First-principles data

With HSE, we obtain for the (001) surface of TlFeBr4 (Pnna) (10.1 Å film) (remark: not the ground state) a theoretical energy gap of 2.9 eV.
Calculations on a neutral selenium vacancy (VSe) (6-fold site) in cubic Ca$_{6}$YSe$_{8}$ (Fm$\bar{3}$m, cubic) (30-atom cell, from the pure elements) with HSE (remark: doubtful: it includes the strain energy of another functional's geometry) yield a formation energy E$_{f}$ of 0.9 eV.